Simulation summary

HSE06 gives an added S atom (bonded to 3 Ga at 2.23 to 2.26 Å; 0.6 Å into the GaN from the interface at the N face (000-1) of GaN) at an N dangling bond (backed by three Ga) with S in place of the N (charge +1; spin moment 1 μB; 0.6 Å into the GaN from the interface at the N face (000-1) of GaN) in a stack of Al₂SiO₅-covered GaN(0001) (remark: one small model of the interface; its carriers may lie in a trap of the stack's own) an IAO-derived net atomic charge q(S) in the ground state of -0.15 e.